{"formula": "Ru3Co2Ni", "sg": "P-3m1", "xc": "PET-OMat-S (machine-learned potential)", "shear modulus (Hill average) [GPa]": 43.24, "Young's modulus (Hill average) [GPa]": 122.2, "elastic constant C11 [GPa]": 362.8, "elastic constant C12 [GPa]": 222.2, "elastic constant C13 [GPa]": 124.8, "elastic constant C33 [GPa]": 428.5}
{"formula": "InNbS4", "sg": "Cmmm", "case": "at 2 GPa", "xc": "DFT (PBEsol)", "volume [Å³/atom]": 21.5}
{"formula": "SrAu5", "sg": "P6/mmm", "xc": "r2SCAN+D3(BJ)", "remark": "doubtful", "density of states within about 0.2 eV of the Fermi level [states/eV per atom]": 0.324}
{"formula": "WTaSe4", "sg": "P-3m1", "xc": "DFT (r2SCAN)", "density of states within about 0.4 eV of the Fermi level [states/eV per atom]": 0.345}
{"formula": "CTiO4", "sg": "Pmn2_1", "xc": "SevenNet-l3i5 (machine-learned potential)", "lowest optical phonon at the zone centre (negative if imaginary) [cm⁻¹]": -747.8}
{"formula": "ordered In0.25Al0.75N", "sg": "P3m1", "xc": "DFT (PBEsol)", "density [g/cm³]": 4.487, "mean distance to the nearest neighbour [Å]": 1.914, "lattice constant a [Å]": 3.207, "lattice constant c [Å]": 10.46, "mean distance from the Al site to its 4 nearest neighbours [Å]": 1.924}
{"formula": "BN", "case": "sheet", "xc": "MACE-MPA-0+D3(BJ) (machine-learned potential)", "mean in-plane Young's modulus of the sheet [N/m]": 174.6}
{"formula": "Bi2RuScO6", "sg": "R3", "xc": "DFT (PBEsol)", "magnetic moment [μB/atom]": 0.10}